Calculated properties

C22H28I2N4Ni [P-1] was studied in r²SCAN+rVV10, where its nearest neighbours (H–C) equals 1.08 Å, its nearest neighbours (N–C) equals 1.35 Å, its nearest neighbours (Ni–C) equals 1.88 Å and its nearest neighbours (Ni–I) equals 2.48 Å.